Computed values

Calculations on orthorhombic yttrium beryllium oxide Y2BeO4 (Pnma) (temperature: 300) with Boltzmann equation in the hybrid HSE06 yield a mean phonon thermal conductivity at room temperature from Boltzmann transport with the HSE06 hybrid functional of 4.15 W/(m K), a lowest directional lattice thermal conductivity at room temperature from the Boltzmann transport equation with HSE06 of 3.58 W/(m K), a ratio of largest to smallest principal lattice thermal conductivity at room temperature from the phonon Boltzmann equation at the HSE06 level of 1.46, an avg. phonon linewidth/frequency (300 K, BTE, HSE06) of 4.22 % and a relative weight of the Wigner coherence term in κ_lat at room temperature (BTE with the HSE06 hybrid functional) of 12.74 %. Calculations on orthorhombic cesium nickel fluoride Cs6Ni5F16 (Cmce) with r2SCAN yield a largest site-resolved magnetic moment of 1.70 μB, a saturation magnetic polarisation Js of 0.00 T and a lowest energy among non-FM spin configurations, referenced to FM of -13 meV per magnetic atom. Calculations on hexagonal calcium gold silicide Ca2Au6Si3 (P-62m) with r2SCAN yield a maximum zone-center phonon frequency without the nonanalytic correction of 339 cm⁻¹, a lowest optical phonon frequency of 44 cm⁻¹ and a Ca vibrational wavenumber (in phase with its own images) of 157.6 cm⁻¹. Calculations on a (2 1 1) slab of cubic magnesium molybdenum oxide MgMo2O4 (Fd-3m) with r²SCAN+U (remark: may be polar) yield a specific surface energy of 1.87 J/m^2. Calculations on tetragonal terbium scandium telluride TbScTe (P4/nmm) (wavelength: 633, thickness: 10) with PBEsol, for the best-conducting or the mean polarisation (remark: above a zero of ε1 at 0.67 eV that is too damped to count) yield a first plasmon energy Ep (best-conducting or mean polarisation) of 15.13 eV. Calculations on tetragonal strontium gold sulfide SrAu2S2 (I4_1/amd) with Boltzmann equation in r²SCAN yield a Wigner coherence term as a fraction of the total lattice thermal conductivity at room temperature (r2SCAN, Boltzmann transport) of 7.72 %, a r2SCAN anisotropy ratio (max/min) of the lattice thermal conductivity κL at room temperature of 1.4, a smallest principal value of the lattice thermal conductivity tensor at room temperature calculated with the r²SCAN functional of 1.37 W/(m K), a r2SCAN average phonon linewidth-to-frequency ratio at room temperature of 2.7 % and an average κL at room temperature (BTE, r2SCAN) of 1.73 W/(m K). Calculations on the (100) surface of InAl2N3 (Cmc21) with r2SCAN yield a specific surface energy of 2.03 J/m^2. With r²SCAN with the gap of HSE06, with independent particles, we obtain for KSr2BiO5 (Immm) an imaginary refractive index k of the film at 248 nm of 0.40 and a n (film, λ = 248 nm) of 1.85. Calculations on monoclinic LiScW2O8 (lithium scandium tungstate) (C2/c) with HSE06, with r²SCAN's spin-orbit correction yield a calculated photodiode band gap of 4.90 eV. With r2SCAN, we obtain for a (1 0 1) slab of tetragonal lead dysprosium oxide PbDy2O2 (I4/mmm) a work function φ of 2.38 eV. With Meep, on r²SCAN, we obtain for Ba7Bi3O2 (I4/mmm) a polarization extinction ratio (PER) of the wire grid at 365 nm of 22.7 dB and a TM transmittance of the wire-grid polarizer at 365 nm of 67 %. Experimentally, ZnO (P63mc) has a size of the birefringence of 0.016 (zincite, at 589 nm, uniaxial positive) and a refractive index of 2.029 (wurtzite, 300 K, one of two principal indices). Calculations on wurtzite ZnO (P63mc) with r²SCAN, of the electrons alone, at long wavelengths yield a birefringence of 0.015 and an optical refractive index of 2.091.